Simulation summary

formula, symmetry, system, functional, remark, result
Nb2Mo2S3Se5, Cm, "atomically thin sheet, thickness 1 layer", SevenNet-l3i5 (machine-learned potential), doubtful: it includes the strain energy of another functional's geometry, heat of formation -0.8 eV/atom
4H-lead(II) iodide, -, "atomically thin sheet, 3L", PBEsol+D3, -, valence band maximum below the vacuum level 6.1 eV
Ga6P3As2Sb, Pmm2, "neutral Sb_P defect (site 2 of 3), 24-atom cell, μ_i = μ_i(pure element)", vdW-DF3-opt1, doubtful: it includes the strain energy of another functional's geometry, E_form 0.7 eV
FrCdP (francium cadmium phosphide), P4/nmm, "(100) surface, thickness t = 20.2 Å", mBEEF, -, electron affinity χ 2.5 eV
La-Zn-Ga compound La2ZnGa2, C2/m, -, HISS, -, calculated band gap E_g 0.0 eV
CaZnGe (calcium zinc germanide), P6_3/mmc, "(11-20) surface, thickness t = 8.5 Å", r2SCAN, -, electron affinity χ 3.3 eV
Ba2NiO4 (barium nickel oxide), I4/mmm, "(001) surface, thickness t = 19.3 Å", r2SCAN+rVV10, -, surface energy per unit area 0.5 J/m^2
CsCl-type YbPd, -, "neutral Va_Yb defect, Pd-rich limit, 32-atom supercell", PBEsol, -, E_form 1.4 eV
Cs2HOCl, -, "(010) surface slab, thickness ≈ 9 Å, indices referred to the ordered cell, Tl substituted for the outermost Cs", PBEsol, -, electron affinity χ 1.1 eV
In2AlSb3 (indium aluminum antimonide), Imm2, -, r2SCAN, -, calculated minimum direct band gap 0.629 eV
Sc-Au-Cu-Zn compound Sc3Au2CuZn3, P-62m, -, r2SCAN+SOC, -, density of states within about 0.2 eV of the Fermi energy 0.574 states/eV per atom
Ru-Co-Ni compound RuCo2Ni2, C2/m, "(100) surface, thickness t = 10.8 Å", PBEsol, -, density of states within about 0.2 eV of the Fermi energy 1.570 states/eV per atom; spin polarization near E_F -26.85 %; maximum site-projected spin moment 1.625 Bohr magnetons